Q: What does HSE06+D3 give for the V_{Se}⁰ defect in InBi₃Se₆ (space group R3m, #160) (Se-rich)?
A: The formation energy is 1.96 eV.

Task: estimate the DFT-r2SCAN result for the V_{O}⁰ defect in InScBa₂O₅ (space group Ima2, #46) (O-rich).
Answer: formation energy 3.18 eV

Q: What does r²SCAN+rVV10 give for a neutral Cu vacancy in sulvanite-type Cu3VTe4 (space group P-43m) (Cu-rich)?
A: The formation energy is 0.81 eV.

Q: What does DFT-r2SCAN give for the V_{O}⁰ defect in Ir₂Hg₂O₇ (space group Fd3̄m, #227) (O-rich)?
A: The formation energy is 0.94 eV.

Task: estimate the DFT-r2SCAN result for a neutral O vacancy in parakeldyshite (Na2ZrSi2O7) (space group P-1) (O-rich).
Answer: formation energy 5.89 eV

Task: estimate the DFT-r2SCAN result for the V_{Cu}⁰ defect in Cu₄KAsS₄ (space group P2₁, #4) (Cu-rich).
Answer: formation energy 0.34 eV

Q: What does DFT-r2SCAN give for the V_{O}⁰ defect in sodium metasilicate (space group Cmc2₁, #36) (O-rich)?
A: The formation energy is 5.97 eV.

Q: What does DFT-r2SCAN give for the V_{Hg}⁰ defect in HgCaO₂ (space group R3̄m, #166) (Hg-rich)?
A: The formation energy is 3.53 eV.